First-principles data

Ta3CrAl2C2 [P3m1], neutral Ta-on-Cr antisite, 32-atom cell, from the pure elements / DFT (PBEsol) / defect formation enthalpy ΔHf: -0.59 eV